Computed values

compound; symmetry; system; functional; result; experiment
In2Al3As3P2; R3m; +1% biaxial strain in the (0001) plane; HSE06; calculated band gap E_g 2.1 eV; -
anatase TiO2; I4_1/amd; [100], [001] shear strain component = +4.5%; HSE06; calculated E_g (direct) 3.991 eV; unstrained TiO2 (anatase, I41/amd): smallest direct gap 3.5 eV